Computed values

Crystal; Case; Theory; Quadrupolar coupling constant of ⁹¹Zr [MHz]; Voronoi spin population of the atom [electrons]
baddeleyite (ZrO2); Sr-on-Zr substitution complexed with a N-on-O substitution (SrZr–NO), charge +2, spin 1/2, on the O site with 3 Zr at a mean 2.09 Å, about C1 symmetry, nucleus: Zr with 7 O at 2.01 to 2.32 Å and 1 N at 2.63 Å, 2.63 Å from the atom with the most spin; DD-PBE0 on HSE06 geometries; 54.3; 0.000